DFT results

* 1T'-tantalum(IV) telluride (space group C2/m), Sb at the Te position (Sb_Te) (site 3 of 3), 1 in 18: r²SCAN-L electronic DOS in a window of about ±0.4 eV centered on the Fermi energy 0.431 states/eV per atom
* SrNiAs2 (space group Cmcm), (100) surface plane, 8.7 Å film: rMS-RPBEl vacuum work function 3.36 eV
* trirutile zinc tantalate, Ru at the Ta position (Ru_Ta), 1 in 8: DFT-HSE06 calculated largest spacing between adjacent energy levels near the Fermi level 2.517 eV, calculated ε(lowest unoccupied) − ε(highest occupied) 2.517 eV, total spin magnetic moment of the cell 3 μB, maximum local spin moment 1.849 μB; vs experiment: undoped ZnTa2O6 (Pbcn): band gap 4.36 eV
* Ga2GeSe (space group I-42d), (110) surface, 4.0 Å film: DFT-HSE06 IP 5.54 eV
* Nb3Ni2 (space group I4/mmm): DFT-PBEsol bulk modulus K 198 GPa
* SrZnGa (space group P6_3/mmc): DFT (LDA) electronic DOS in a window of about ±0.4 eV centered on the Fermi energy 0.633 states/eV per atom
* In4Te2SeS (space group R3m), Cl at the Te position (Cl_Te) (site 2 of 2), 1 in 8: rVV10 ΔE_sub -0.48 eV
* SrPdIn (space group P-62m), (10-10) surface plane, 19.6 Å film: PET-MAD-S 1.6 (machine-learned potential) surface energy σ 0.81 J m⁻²
* FeCo4NiPd2 (space group Cm): PET-OMat-S (machine-learned potential) bulk modulus K 166 GPa
* hexagonal Ge2Bi2Te5, neutral interstitial Li atom (Li_i), 36-atom cell: r²SCAN+rVV10 maximum host-atom displacement 0.208 Å
* MgFeRhPt (space group F-43m), Ag substituting for Rh, 1 in 8: rMS-RPBEl (remark: doubtful: it includes the strain energy of another functional's geometry) ΔE_sub 0.89 eV
* LaNiSiN (space group P4/nmm), C at the N position (C_N), 1 in 8: SCAN+rVV10 electronic DOS in a window of about ±0.4 eV centered on the Fermi energy 0.444 states/eV per atom
* IrAlF6 (space group R-3): r²SCAN+D3(BJ) calculated largest spacing between adjacent energy levels near the Fermi level 2.925 eV, calculated ε(lowest unoccupied) − ε(highest occupied) 2.925 eV
* trisodium bismuthide (space group P-3c1), Si at the Bi position (Si_Bi), 1 in 6: DFT-HSE06 (remark: doubtful: differences from other cells or methods may come from unequal k-meshes, smearings or other settings) maximum local spin moment 0.207 μB
* Hg2SiTe4 (space group I-42m), (101) surface plane, 5.6 Å film: DFT-HSE06 EA 3.55 eV
* Mo2CoNi (space group I4/mmm), neutral interstitial B atom (B_i), 32-atom cell: r²SCAN+rVV10 electronic DOS in a window of about ±0.4 eV centered on the Fermi energy 0.680 states/eV per atom, spin polarisation in the vicinity of the Fermi level 23.60 %, total spin magnetic moment of the cell 9.831 μB, maximum local spin moment 1.397 μB